DFT results

SiO2(101) (α-cristobalite, 4.9 single silanols/nm²), band of the Mo-O stretch of O bonded to Mo (one mode per cell) at the reacting site before the step O-MoOCl3* + NH3 → O-MoOCl2(NH2)* + HCl (earlier: MoOCl4 binds at O-H and loses Cl as HCl), cell area 1.6 nm²; PBEsol (remark: such values missed their lab check in r2SCAN+rVV10); harmonic wavenumber 1038 cm-1